C (Fd-3m), (110) surface, 3.8 Å film, hydrogen-capped | r2SCAN | centre-to-centre vertical distance between the film's highest and lowest atoms other than hydrogen 2.467 Å | shortest distance between non-H atoms 1.521 Å
zinc blende CSi, (110) surface, 7.7 Å film, hydrogen-capped | PBEsol | centre-to-centre vertical distance between the film's highest and lowest atoms other than hydrogen 6.135 Å | shortest distance between non-H atoms 1.868 Å
CGe5 (I-4m2), (100) surface, 7.5 Å film, hydrogen-capped | PBEsol | centre-to-centre vertical distance between the film's highest and lowest atoms other than hydrogen 5.812 Å | shortest distance between non-H atoms 1.989 Å
GeSi3 (R3m), (11-20) surface, 11.6 Å film, hydrogen-capped | PBEsol | centre-to-centre vertical distance between the film's highest and lowest atoms other than hydrogen 9.734 Å | shortest distance between non-H atoms 2.339 Å
tin silicide SnSi3 (R3m), (11-20) surface, 6.1 Å film, hydrogen-capped | PBE | centre-to-centre vertical distance between the film's highest and lowest atoms other than hydrogen 4.256 Å | shortest distance between non-H atoms 2.358 Å
SiSn (Ama2), (100) surface, 8.4 Å film, hydrogen-capped | PBEsol | centre-to-centre vertical distance between the film's highest and lowest atoms other than hydrogen 6.885 Å | shortest distance between non-H atoms 2.373 Å
tin silicide SnSi2 (I41/amd), (100) surface, 4.1 Å film, hydrogen-capped | PBEsol | centre-to-centre vertical distance between the film's highest and lowest atoms other than hydrogen 2.212 Å | shortest distance between non-H atoms 2.328 Å
Ge3Sn (P3m1), (11-20) surface, 8.3 Å film, hydrogen-capped | r2SCAN | centre-to-centre vertical distance between the film's highest and lowest atoms other than hydrogen 6.419 Å | shortest distance between non-H atoms 2.452 Å